Simulation summary

| Compound | Space group | System | Functional | Remark | Result | lab value |
|---|---|---|---|---|---|---|
| wurtzite ZnS | P63mc | started as wurtzite | GGA-PBEsol | - | density 4.209 g/cm³; mean distance to the nearest neighbour 2.319 Å; lattice constant a 3.782 Å; lattice constant c 6.207 Å; shortest distance from Zn to another atom 2.319 Å | density 4.09 g/cm³ (wurtzite 2H, X-ray density), a = 3.82, c = 6.25 Å (wurtzite) |
| hafnium zirconate (HfZrO₄) | Pmmn | uniaxial strain ε = +1.6% along [100] | GGA-PBEsol | - | volume 11.0 Å³/atom | - |
| Al₄AsSb₃ | R3m | +3% (0001) biaxial strain, out-of-plane dimension fixed | PBE0 | - | calculated band gap 1.42 eV | - |
| InWO3 | Pm-3m | +1.5% uniaxial strain along [001] | GGA-PBE | doubtful | density of states within about 0.2 eV of the Fermi level 0.241 states/eV per atom | - |